According to HSE06 + one-dimensional multiphonon theory, fluorine at an interstitial site in ZnGaInO4 [P2/m] (cation-ordered structure, total magnetic moment 1 μB for q = 0 and 0 μB for q = -1) (remark: the carrier changes its orbital on the way; one vibration describes it poorly; other routes probably dominate; such values missed their lab check badly, and real capture can be far faster) has a direct multiphonon-emission cross section for conduction-band electron capture at 300 K, q = 0 of 5.7e-17 cm², a direct multiphonon-emission cross section for conduction-band electron capture at 150 K, q = 0 of 8.8e-17 cm², a direct multiphonon-emission cross section for conduction-band electron capture at 450 K, q = 0 of 4.2e-17 cm², a nonradiative electron capture coefficient at 300 K, direct multiphonon emission, for a center initially in charge state 0 of 1.3e-09 cm³/s and an activation energy of the electron capture cross-section near 300 K, charge state 0 of -0.02 eV. At the r2SCAN on r2SCAN+rVV10 geometries level, one Ar atom in densified a-SiO2 (site of lowest insertion energy in one supercell, nearest atom of the unperturbed glass 2.43 Å from its center, tightest contact Ar–O 2.75 Å) (remark: not checked against measurements; the glass is a bond-switching model) shows a binding energy of the dissolved species in the host (free gas as zero, negative if bound) of 0.53 eV.